{"formula": "an O vacancy with added S near the interface of amorphous SiO2 on amorphous InGaZnO4", "case": "0.8 Å into the amorphous InGaZnO4 from interface 1", "xc": "DFT-HSE06", "remark": "one site in one model; the glass itself may hold the carrier; the passivant doesn't stay bonded at the defect; includes a wider rearrangement of the stack; an unsure charge correction; its depth differs with its charge; this method missed its lab check", "trap energy ET − EV for the +6/0 transition, with respect to the a-InGaZnO4 valence band [eV]": 2.21}
{"formula": "substitutional molybdenum (Mo_Al) near the interface in an amorphous Al2O3-on-InGaZnO4 stack, both layers amorphous", "case": "4-coordinated site (all O) in amorphous Al2O3, 0.6 Å away from interface 2", "xc": "DFT-HSE06", "remark": "one site in one model; includes a wider rearrangement of the stack; not converged with the cell's size; an unsure charge correction; this method missed its lab check", "trap energy ET − EV for the +3/+2 transition, with respect to the a-InGaZnO4 valence band [eV]": 2.57, "separation between the amorphous InGaZnO4 conduction-band edge and the +3/+2 trap level, EC − Et [eV]": 0.06, "trap energy ET − EV for the +3/+2 transition, with respect to the a-Al2O3 valence band [eV]": 2.42, "separation between the amorphous Al2O3 conduction-band edge and the +3/+2 trap level, EC − Et [eV]": 3.02}
{"formula": "substitutional zinc (Zn_Hf) near the interface in an amorphous HfO2-on-InGaZnO4 stack, both layers amorphous", "case": "8-coordinated site (all O) in amorphous HfO2, 0.5 Å away from interface 2", "xc": "HISS", "remark": "one site in one model; a metastable level in HSE06; includes a wider rearrangement of the stack; involves a charge at which the stack's own anions bond to each other; not converged with the cell's size; the same calculation in HSE06 missed its lab check", "trap energy ET − EV for the +2/+1 transition, with respect to the a-InGaZnO4 valence band [eV]": 2.15, "trap energy ET − EV for the +1/0 transition, with respect to the a-InGaZnO4 valence band [eV]": 1.61}